| Formula | Space group | Case | Theory | Minimum Mg–As interatomic distance in charge state +2 [Å] |
|---|---|---|---|---|
| zinc-blende AlAs | F-43m | interstitial Mg | r²SCAN | 2.50 |